Computed values

Task: estimate the mBEEF result for NbMoAs4 (P2/m) (1 + 1 superlattice) (remark: doubtful: it includes the strain energy of another functional's geometry).
Answer: formation energy -0.42 eV per atom

Task: estimate the DFT-PBEsol result for GaAlCo2Ir2FeHf (Pm) (2 + 2 superlattice).
Answer: density 12.82 g/cm³, mean distance to the nearest neighbour 2.551 Å, lattice constant a 6.054 Å, lattice constant b 4.223 Å, lattice constant c 8.446 Å and β of the conventional cell 90.00 °

Q: What does DFT-PBEsol give for scheelite-type barium molybdate(VI) (I41/a)?
A: The formation energy is -2.59 eV per atom.
In the lab, BaMoO4 (I41/a) shows a formation enthalpy of -373.8 kcal/mol (298 K).

Q: What does DFT-HSE06 give for Sn3In3Ni4 (P2/m) (1 + 1 superlattice)?
A: The density of states within about 0.4 eV of the Fermi level is 0.297 states/eV per atom.

Q: What does DFT (LDA) give for SmSc2Pd3 (P4/mmm)?
A: The magnetic moment is 0.99 μB per atom.

Task: estimate the rev-vdW-DF2 result for Nb5RuSiGe (P-4m2) (2 + 2 superlattice).
Answer: density of states within about 0.4 eV of the Fermi level 0.511 states/eV per atom

Task: estimate the PET-OMAD-S (machine-learned potential) result for TiZrGe (P4/nmm).
Answer: volume 17.7 Å³ per atom

Q: What does PBEsol+DMFT give for Y2PdAl (Amm2)?
A: The largest lasting moment of a d shell in the paramagnet is 0.000 μB, the largest instantaneous moment of a d shell is 0.752 μB and the mass enhancement of the quasiparticles is 1.002.

Q: What does DFT-PBEsol give for CoFeMn4Ge2 (P-4m2) (1 + 1 superlattice) (remark: doubtful)?
A: The density of states within about 0.4 eV of the Fermi level is 0.699 states/eV per atom and the largest spin moment on one atom is 2.494 μB.

Task: estimate the DFT-PBEsol result for zirconium titanate (ZrTiO4) (P21/m) (4 + 4 superlattice).
Answer: volume 12.8 Å³ per atom

Q: What does DFT-PBEsol give for MgGa2Se4 (P-42m)?
A: The electron effective mass is 0.15 electron masses.

Task: estimate the DFT-PBEsol result for TiNbCo4 (Pmma) (2 + 2 superlattice).
Answer: formation energy -0.24 eV per atom